Computed values

| crystal | system | functional | remark | result |
|---|---|---|---|---|
| vacancy-compensated antipolar Pbca-ZrO2 (12.5 cation% La, 6.25 cation% Si, 3.12% of O sites vacant) | σ = 0, single SQS configuration, Zr26La4Si2O62 | r2SCAN+rVV10 | - | unit-cell volume per cation site 34.90 Å3 |
| OH-terminated m-HfO2(-111) (terminal OH: 2.3 nm⁻², bridging OH: 2.3 nm⁻²) | C atom (bonded to H and 2 C; one of 3 alike) of intact adsorbed pyridine, coverage 0.76 × 10¹⁴ cm⁻² | r2SCAN on r2SCAN+rVV10 geometries | - | Bader charge on C in the ground state 0.04 e; C Bader charge (core-hole state, incl. hole charge) -1.26 e; adsorbate's uptake of Bader electrons in response to core ionisation (overstates the charge transfer) 0.14; spread of the C 1s initial-state shifts across like atoms (highest minus lowest) 0.37 eV |
| cluster of 5 Ni atoms on the bare (0001) surface of α-Al2O3 | lowest-energy geometry found, no chemical reaction with the support | DFT (PBEsol) | the same calculation in r2SCAN+rVV10 missed its lab check; the flat form isn't level | energy gain per atom on clustering of isolated adatoms (positive if clustering is favorable) 1.69 eV; energy to remove one atom from the cluster as an isolated adatom 2.16 eV; energy per atom relative to the bulk metal 1.79 eV; E_b = (E_slab + n E_atom − E_cluster/slab)/n 3.67 eV; binding energy relative to separate adsorbed clusters of 3 and 2 atoms (positive if bound) 2.42 eV |
| the gas-phase reaction BHCl2 → BCl2 + H | - | RPBE//PBE0-D3(BJ) | not checked against measurements | molar reaction enthalpy at 298 K 405.9 kJ mol⁻¹ |